First-principles data

r²SCAN+rVV10 run on amorphous SiO2-Al2O3-MgO (molar ratio 63.3:13:23.7) (remark: a learned potential made the glass) finished: ρ = 2.587 g cm⁻³, Young's modulus (Y) = 85.8 GPa, average coordination number of the cations = 4.21, mean nearest-neighbour bond distance = 1.754 Å, formation energy E_f = -3.01 eV/atom
r²SCAN+rVV10 run on amorphous As43S40Se17 (remark: a learned potential made the glass) finished: ρ = 3.587 g cm⁻³, Young's modulus (Y) = 15.0 GPa, average CN = 2.44, mean nearest-neighbour bond distance = 2.337 Å, formation energy E_f = -0.0504 eV/atom
r²SCAN run on amorphous W80Cu20 (remark: a learned potential made the glass) finished: ρ = 17.13 g cm⁻³, average CN = 12.6, mean nearest-neighbour bond distance = 2.815 Å, formation energy E_f = 0.446 eV/atom
r²SCAN+rVV10 run on amorphous Ta53La21Si18Ti8 oxide (remark: a learned potential made the glass) finished: ρ = 6.287 g cm⁻³, Young's modulus (Y) = 77.3 GPa, average coordination number of the cations = 5.74, mean nearest-neighbour bond distance = 2.085 Å, formation energy E_f = -3.21 eV/atom
r²SCAN+rVV10 run on amorphous In2O3-SiO2-SnO2 (molar ratio 43.9:40.3:15.8) (remark: a learned potential made the glass) finished: ρ = 5.547 g cm⁻³, Young's modulus (Y) = 95.8 GPa, average coordination number of the cations = 5.20, mean nearest-neighbour bond distance = 2.033 Å, formation energy E_f = -2.14 eV/atom
r²SCAN+rVV10 run on amorphous Si14S44Te24Se18 (remark: a learned potential made the glass) finished: ρ = 3.530 g cm⁻³, Young's modulus (Y) = 15.2 GPa, average CN = 2.36, mean nearest-neighbour bond distance = 2.331 Å, formation energy E_f = -0.187 eV/atom
r²SCAN+rVV10 run on amorphous WO3-doped In2O3 (21.4 mol% WO3) (remark: a learned potential made the glass) finished: ρ = 6.987 g cm⁻³, Young's modulus (Y) = 97.8 GPa, average coordination number of the cations = 5.70, mean nearest-neighbour bond distance = 2.127 Å, formation energy E_f = -1.87 eV/atom
a learned potential run on amorphous La2O3-Al2O3-SiO2 (molar ratio 45:21.7:33.3) finished: ρ = 4.848 g cm⁻³, atomic density (N) = 67.03 atoms/nm³, average coordination number of the cations = 5.706